Simulation summary

the Sc-Co-Ni compound Sc₂CoNi [P4/mmm] was studied in DFT-r2SCAN, where its mean Bader charge (Sc) equals 1.46 e, its mean Bader charge (Co) equals -1.39 e and its mean Bader charge (Ni) equals -1.53 e.

Within r2SCAN+rVV10, CaGa2Se4 [Cccm] is found to have a mean Bader charge (Ca) of 1.55 e, a mean Bader charge (Ga) of 1.08 e and a mean Bader charge (Se) of -0.93 e.

La2Pd3ZnAs4 [P-4m2] was studied in DFT-r2SCAN, where its mean Bader charge (La) equals 1.63 e, its mean Bader charge (Pd) equals -0.48 e, its mean Bader charge (Zn) equals 0.36 e and its mean Bader charge (As) equals -0.55 e.

Zr₂SiAs₃ [P-4m2] was studied in DFT-r2SCAN, where its mean Bader charge (Zr) equals 1.65 e, its mean Bader charge (Si) equals -0.24 e and its mean Bader charge (As) equals -1.02 e.

Within r2SCAN+rVV10, CsLi2Br2Cl [Cmcm] is found to have a mean Bader charge (Cs) of 0.86 e, a mean Bader charge (Li) of 0.89 e, a mean Bader charge (Br) of -0.86 e and a mean Bader charge (Cl) of -0.91 e.

Within DFT-r2SCAN, Cu5Si2 [Cmcm] is found to have a mean Bader charge (Cu) of -0.04 e and a mean Bader charge (Si) of 0.11 e.

Within r2SCAN+rVV10, Sr3GaAs3 [Pnma] is found to have a mean Bader charge (Sr) of 1.43 e, a mean Bader charge (Ga) of 0.49 e and a mean Bader charge (As) of -1.59 e.

titanium carbide (Ti₃C₂) [C2/m] was studied in DFT-r2SCAN, where its mean Bader charge (Ti) equals 1.39 e and its mean Bader charge (C) equals -2.08 e.

the Hf-Mo-Pd compound Hf₃Mo₂Pd [Cmmm] was studied in DFT-r2SCAN, where its mean Bader charge (Hf) equals 1.22 e, its mean Bader charge (Mo) equals -1.08 e and its mean Bader charge (Pd) equals -1.52 e.

Within DFT-r2SCAN, Ti₆NS₂ [C2/m] is found to have a mean Bader charge (Ti) of 0.91 e, a mean Bader charge (N) of -1.89 e and a mean Bader charge (S) of -1.79 e.

Mn₂Co₂IrPtGa₂ [P-4m2] was studied in DFT-r2SCAN, where its mean Bader charge (Mn) equals 0.80 e, its mean Bader charge (Co) equals 0.01 e, its mean Bader charge (Ir) equals -1.36 e, its mean Bader charge (Pt) equals -1.34 e and its mean Bader charge (Ga) equals 0.55 e.

Within DFT-r2SCAN, UReB4 [Pbam] is found to have a mean Bader charge (U) of 1.69 e, a mean Bader charge (Re) of 0.31 e and a mean Bader charge (B) of -0.50 e.

Within r2SCAN+U, Ce₂Ta₂O₇Cl₂ [C2/m] is found to have a mean Bader charge (Ce) of 2.18 e, a mean Bader charge (Ta) of 3.02 e, a mean Bader charge (O) of -1.27 e and a mean Bader charge (Cl) of -0.74 e.

Within DFT-r2SCAN, titanium tin oxide (TiSn₂O₄) [P4₂/mbc] is found to have a mean Bader charge (Ti) of 2.32 e, a mean Bader charge (Sn) of 1.41 e and a mean Bader charge (O) of -1.29 e.

Within DFT-r2SCAN, Sc6NbAl5 [Immm] is found to have a mean Bader charge (Sc) of 1.31 e, a mean Bader charge (Nb) of -1.08 e and a mean Bader charge (Al) of -1.36 e.

Within r2SCAN+U, Fe₄O₄(AsO₄)₃ [P-43m] is found to have a mean Bader charge (Fe) of 2.01 e, a mean Bader charge (As) of 2.86 e and a mean Bader charge (O) of -1.04 e.

La2Pd3Zn6 [P-62m] was studied in DFT-r2SCAN, where its mean Bader charge (La) equals 1.57 e, its mean Bader charge (Pd) equals -1.05 e and its mean Bader charge (Zn) equals 0.00 e.

sodium lithium cerium fluoride (NaLiCeF₆) [P-31c] was studied in DFT-r2SCAN, where its mean Bader charge (Na) equals 0.91 e, its mean Bader charge (Li) equals 0.92 e, its mean Bader charge (Ce) equals 2.63 e and its mean Bader charge (F) equals -0.74 e.

La₂Ni₄Si₃P [P4mm] was studied in DFT-r2SCAN, where its mean Bader charge (La) equals 1.53 e, its mean Bader charge (Ni) equals -0.38 e, its mean Bader charge (Si) equals -0.20 e and its mean Bader charge (P) equals -0.95 e.

the Mg-Al compound Mg₂Al [P-62m] was studied in DFT-r2SCAN, where its mean Bader charge (Mg) equals 1.39 e and its mean Bader charge (Al) equals -2.78 e.

Within r2SCAN+U, LiVO(PO₄)·2H₂O [Cmce] is found to have a mean Bader charge (Li) of 0.91 e, a mean Bader charge (V) of 2.16 e, a mean Bader charge (H) of 0.62 e, a mean Bader charge (P) of 3.88 e and a mean Bader charge (O) of -1.35 e.

Within r2SCAN+rVV10, Ba₃BiO₃Cl₃ [Pnma] is found to have a mean Bader charge (Ba) of 1.59 e, a mean Bader charge (Bi) of 1.67 e, a mean Bader charge (O) of -1.33 e and a mean Bader charge (Cl) of -0.82 e.

Within r2SCAN+U, scandium plutonium oxide (Sc₆PuO₁₂) [R-3] is found to have a mean Bader charge (Sc) of 2.11 e, a mean Bader charge (Pu) of 2.70 e and a mean Bader charge (O) of -1.28 e.

Within r2SCAN+rVV10, sodium magnesium scandium chloride (NaMgScCl₆) [P-31c] is found to have a mean Bader charge (Na) of 0.89 e, a mean Bader charge (Mg) of 1.74 e, a mean Bader charge (Sc) of 2.03 e and a mean Bader charge (Cl) of -0.78 e.

iron cobalt boride (FeCoB) [Pmma] was studied in DFT-r2SCAN, where its mean Bader charge (Fe) equals 0.60 e, its mean Bader charge (Co) equals 0.00 e and its mean Bader charge (B) equals -0.60 e.

Within DFT-r2SCAN, yttrium titanium iridium germanide (Y₂TiIr₄Ge₃) [P-4m2] is found to have a mean Bader charge (Y) of 1.81 e, a mean Bader charge (Ti) of 1.43 e, a mean Bader charge (Ir) of -1.36 e and a mean Bader charge (Ge) of 0.13 e.

the Hf-Zr-Au-Sn compound Hf₂ZrAu₄Sn₄ [I-42m] was studied in DFT-r2SCAN, where its mean Bader charge (Hf) equals 1.77 e, its mean Bader charge (Zr) equals 1.72 e, its mean Bader charge (Au) equals -1.53 e and its mean Bader charge (Sn) equals 0.21 e.

Within DFT-r2SCAN, Ti₄C₂AsTe [P-6m2] is found to have a mean Bader charge (Ti) of 1.57 e, a mean Bader charge (C) of -2.05 e, a mean Bader charge (As) of -1.22 e and a mean Bader charge (Te) of -0.97 e.

Within DFT-r2SCAN, Zr5CuSn3 [P63/mcm] is found to have a mean Bader charge (Zr) of 1.19 e, a mean Bader charge (Cu) of -1.18 e and a mean Bader charge (Sn) of -1.59 e.

Within DFT-r2SCAN, Sr5Au2In [I4/mcm] is found to have a mean Bader charge (Sr) of 1.22 e, a mean Bader charge (Au) of -1.72 e and a mean Bader charge (In) of -2.62 e.

potassium aluminum phosphide (KAlP) [C2/m] was studied in DFT-r2SCAN, where its mean Bader charge (K) equals 0.76 e, its mean Bader charge (Al) equals 1.41 e and its mean Bader charge (P) equals -2.17 e.

Within r2SCAN+U+rVV10, cesium thallium copper chloride (CsTlCuCl₄) [P2₁/m] is found to have a mean Bader charge (Cs) of 0.88 e, a mean Bader charge (Tl) of 0.75 e, a mean Bader charge (Cu) of 0.96 e and a mean Bader charge (Cl) of -0.65 e.